Computed values

When a surface Al atom (bonded to 3 O, and to S of the adsorbate; 0.4 Å above the adsorbate-free surface's top heavy atom) beside adsorbed atomic S on pristine α-Al2O3(0001) (at a coverage of 0.73/nm²) is calculated with r2SCAN+rVV10, the shortest bond length Al-O is 1.70 Å, the longest bond length Al-O is 1.84 Å and the bond length Al-S (to the adsorbate) is 2.20 Å.